Calculated properties

ALD surface step Co(CH3N(CH3)CH2CHN(CH3)CH3)Cl2* → CoCl2* + CH3N(CH3)CH2CHN(CH3)CH3* on the Co/Si-terminated CoSi2(110) slab | optB88-vdW//rev-vdW-DF2 (remark: the same calculation in rev-vdW-DF2 missed its lab check; the barrier may be too low, as DFT didn't follow the whole path) | barrier height from the adsorbed reactant to the transition state 0.44 eV
InMe3 adsorbed on fluorinated monoclinic ZrO2(001), with 7.5 bridging F per nm², undissociated, 0.93 molecules/nm² | HSE06-D3//r²SCAN+rVV10 (remark: not checked against measurements) | adsorption energy, defined as E(adsorbate/surface) − E(surface) − E(free adsorbate) -1.17 eV